First-principles data

Q: What does r2SCAN give for triclinic KMn(SeO4)2 [P-1, No. 2]?
A: The density is 3.56 g/cm³, the energy above competing phases is 33 meV/atom and the cohesive energy is 3.88 eV/atom.

Task: estimate the r2SCAN result for La3MoN5 [I4/mcm].
Answer: density 6.85 g/cm³, energy above competing phases 9 meV/atom and cohesive energy 5.99 eV/atom

Task: estimate the r2SCAN result for cubic AgPdF3 [Pm-3m, No. 221].
Answer: density 6.04 g/cm³, energy above competing phases 103 meV/atom and cohesive energy 3.14 eV/atom

Task: estimate the r2SCAN+U, with Eu²⁺ and U = 5 eV result for hexagonal EuB2O3F2 [P63cm, No. 185].
Answer: band gap with the 4f electrons by r2SCAN+U 4.98 eV

Task: estimate the r2SCAN result for Co2Fe2As3S5 [P1].
Answer: density 5.96 g/cm³, energy above competing phases 76 meV/atom and cohesive energy 3.91 eV/atom

Q: What does LDA against the same structure give for monoclinic Cs2CrO4 [C2/m, No. 12] (compare: structure)?
A: The energy in LDA above the lower structure in its try's report is 20 meV per atom.

Task: estimate the HSE06 result for K4Au(N3)2Cl [P-3m1].
Answer: calculated band gap 2.92 eV

Q: What does PBE give for monoclinic KLaGeS4 [P21, No. 4]?
A: The formation energy is -1.32 eV/atom.

Q: What does r2SCAN+U give for cubic Ba2CoTaO6 [Fm-3m, No. 225] (no spin)?
A: The calculated least direct gap is 2.20 eV.

Task: estimate the r2SCAN result for Gd2LuRhS6 [P21/c].
Answer: volume 20.8 Å³/atom

Q: What does r2SCAN give for cubic Sc3TiCo2 [Fd-3m, No. 227]?
A: The formation energy is -0.20 eV/atom.

Q: What does r2SCAN give for rhombohedral Cs3Ho2F9 [R3m, No. 160]?
A: The density is 5.09 g/cm³ and the energy above competing phases is 71 meV/atom.

Q: What does PBE give for tetragonal Ba2La3Ti3O12 [P4/mmm, No. 123]?
A: The volume is 14.5 Å³/atom.

Task: estimate the PBE result for triclinic Na4WO5 [P-1, No. 2].
Answer: volume 12.5 Å³/atom

Task: estimate the r2SCAN result for monoclinic K3Cu2Mn2F12 [C2/m, No. 12].
Answer: formation energy -2.66 eV/atom

Q: What does r2SCAN give for orthorhombic CsMnCrS2 [Cccm, No. 66]?
A: The largest atomic moment is 3.87 μB and the magnetisation is 0.00 T.